{"formula": "SrCuMnSe3", "sg": "Cmcm", "case": "(110) surface, 7.5 Å film", "xc": "r2SCAN", "net spin moment [μB/atom]": 0.7}
{"formula": "TaNbGe4", "sg": "C2/m", "case": "(110) surface, 9.4 Å film", "xc": "r2SCAN", "E_surf [J/m2]": 1.7}
{"formula": "La3Pd2Sn4 intermetallic", "sg": "No. 12", "case": "point defect Sr_La (8-fold site), 1 out of 12", "xc": "HSE06", "density of electronic states g(E) within roughly 0.4 eV on either side of the Fermi level [states/eV per atom]": 0.415}
{"formula": "ScIrAu2 intermetallic", "sg": "No. 123", "case": "point defect H_i (q = 0), cell size N_atoms = 32", "xc": "PBEsol", "density of electronic states g(E) within roughly 0.4 eV on either side of the Fermi level [states/eV per atom]": 0.205}
{"formula": "mitrofanovite Pt3Te4", "case": "point defect Ru_Pt (next to 6 Te), 1 out of 12", "xc": "PET-OMat-S (machine-learned potential)", "substitution energy E_sub [eV]": 0.8}
{"formula": "Ti2Pt intermetallic", "case": "(100) film, ~8 Å thick, outermost Pt replaced by Rh", "xc": "PBEsol", "mean NN distance [angstrom]": 2.605, "vertical distance between the top and bottom atoms [angstrom]": 6.170, "first-neighbor distance from a substitutional site to the film's host atoms [angstrom]": 2.543}
{"formula": "Nb2Si3C5", "sg": "No. 156", "case": "point defect V_C (q = 0) (site 2 of 5), 40-site supercell, all Δμ = 0 relative to the elemental phases", "xc": "HSE06", "remark": "doubtful: it includes the strain energy of another functional's geometry", "E_f [eV]": 2.0}
{"formula": "Sn2ZrF8 (tin zirconium fluoride)", "sg": "No. 12", "case": "sheet, 1-layer", "xc": "HISS", "electron affinity [eV]": 1.4}
{"formula": "RuCo2Ni3Al6 intermetallic", "sg": "No. 10", "xc": "SevenNet-l3i5 (machine-learned potential)", "bulk modulus K [GPa]": 190}
{"formula": "1T-vanadium(IV) sulfide", "xc": "PBEsol+DMFT", "max. long-lived d moment (PM state) [Bohr magnetons]": 0.449, "maximum equal-time d-shell moment [Bohr magnetons]": 1.841}
{"formula": "ZrTi2WC4 (zirconium titanium tungsten carbide)", "sg": "No. 12", "xc": "PBEsol", "bulk modulus K [GPa]": 287}
{"formula": "Ti2VSn intermetallic", "case": "(110) film, thickness ≈ 12 Å, indices referred to the ordered cell, Si substituted for the outermost Sn", "xc": "r2SCAN", "remark": "doubtful: the cells may be in different spin or electronic states, so their differences needn't come from the stated change", "density of electronic states g(E) within roughly 0.2 eV on either side of the Fermi level [states/eV per atom]": 0.633}
{"formula": "Mg3Y3PdCuGa", "sg": "No. 143", "case": "point defect Y_i (q = 0), cell size N_atoms = 27", "xc": "HSE12s", "density of electronic states g(E) within roughly 0.4 eV on either side of the Fermi level [states/eV per atom]": 0.541}
{"formula": "IrAu8 intermetallic", "sg": "No. 139", "case": "(110) face, 12.2 Å slab", "xc": "BEEF-vdW", "density of electronic states g(E) within roughly 0.2 eV on either side of the Fermi level [states/eV per atom]": 0.518}
{"formula": "Zn3S2Te", "sg": "No. 44", "xc": "HSE06", "lattice parameter a [angstrom]": 4.011, "unit-cell edge length b [angstrom]": 12.03, "unit cell dimension c [angstrom]": 5.643}
{"formula": "Hf2Zr2FeNiAs2", "sg": "Pm", "xc": "BEEF-vdW", "remark": "doubtful: it includes the strain energy of another functional's geometry", "ΔH_mix relative to Zr4FeNiAs2 (Pm) and Hf4FeNiAs2 (Pm) [meV atom⁻¹]": 1.187}
{"formula": "AgSn4Se5 (silver tin selenide)", "sg": "No. 87", "case": "(110) face, 6.5 Å slab", "xc": "PBEsol+D3", "density of electronic states g(E) within roughly 0.2 eV on either side of the Fermi level [states/eV per atom]": 0.392}
{"formula": "Ag4CuIn3 intermetallic", "sg": "No. 156", "case": "point defect V_Ag (q = 0) (site 3 of 4), 32-site supercell, all Δμ = 0 relative to the elemental phases", "xc": "r2SCAN", "remark": "doubtful: the cells may differ in a second way, such as a distortion that only some of them made, so their differences needn't come from the stated change", "E_f [eV]": 0.6}
{"formula": "BGO (bismuth orthogermanate)", "case": "point defect Ru_Bi, 1 out of 8", "xc": "HSE06", "remark": "doubtful: it includes the strain energy of another functional's geometry", "substitution energy E_sub [eV]": 2.7}
{"formula": "CrPt12Sn3 intermetallic", "sg": "No. 123", "xc": "PBEsol+DMFT", "max. long-lived d moment (PM state) [Bohr magnetons]": 3.685, "maximum equal-time d-shell moment [Bohr magnetons]": 3.884}
{"formula": "LiMnSb", "sg": "P4/nmm", "case": "neutral Sb interstitial, 24-atom cell", "xc": "PBEsol+DMFT", "max. long-lived d moment (PM state) [Bohr magnetons]": 4.687, "maximum equal-time d-shell moment [Bohr magnetons]": 4.722}
{"formula": "Hf3TiNi4Ga2Bi2", "sg": "No. 5", "xc": "r2SCAN", "direction-averaged hole mass mh (harmonic mean) [m0]": 0.620, "ΔH_mix relative to Hf2Ni2GaBi (I-42d) and Ti2Ni2GaBi (I-42d) [meV atom⁻¹]": 5.963}
{"formula": "Co2Pt2NiAl intermetallic", "sg": "No. 99", "xc": "PBEsol", "formation energy per atom [eV atom⁻¹]": -0.2}
{"formula": "Sn2GeSi (10-10) surface", "sg": "No. 164", "case": "14.6 Å slab, dangling bonds saturated with H", "xc": "LDA", "density of electronic states g(E) within roughly 0.2 eV on either side of the Fermi level [states/eV per atom]": 0.054}
{"formula": "CaP2N4", "sg": "No. 9", "case": "point defect Sb_P (site 2 of 2), 1 out of 8", "xc": "LDA", "remark": "doubtful: it includes the strain energy of another functional's geometry", "substitution energy E_sub [eV]": 4.8}
{"formula": "MgSc2Pt2", "sg": "P4/mbm", "case": "(100) surface, 3.7 Å film", "xc": "LDA", "work function Φ [eV]": 2.9}
{"formula": "TiTaO4", "sg": "P2/c", "case": "(001) surface, 7.5 Å film", "xc": "r²SCAN+rVV10", "density of electronic states g(E) within roughly 0.2 eV on either side of the Fermi level [states/eV per atom]": 0.296, "electron spin polarization in an energy window around EF [%]": 98.91, "largest atomic spin magnetic moment [Bohr magnetons]": 0.844}
{"formula": "PdAsO4 (110) surface", "sg": "No. 109", "case": "9.2 Å slab", "xc": "TASK", "theoretical bandgap energy [eV]": 0.0}
{"formula": "Lu8O8H5F3", "sg": "R3m", "xc": "HSE06", "V/N [Å^3/atom]": 12}
{"formula": "BaCuCoF6 (barium copper cobalt fluoride)", "sg": "No. 5", "case": "(100) face, 8.4 Å slab", "xc": "r2SCAN", "largest atomic spin magnetic moment [Bohr magnetons]": 2.825}
{"formula": "Sc2VAlO6 (scandium vanadium aluminum oxide)", "sg": "No. 146", "case": "point defect Ge_Al, 1 out of 4", "xc": "optPBE-vdW", "total spin magnetic moment of the cell [Bohr magnetons]": 9.001, "largest atomic spin magnetic moment [Bohr magnetons]": 2.003}
{"formula": "V3S2 (vanadium sulfide)", "case": "point defect Ti_V (13-fold site) in a sheet, Ti doping level: 16.7%", "xc": "HSEsol", "remark": "doubtful", "work function Φ [eV]": 4.3}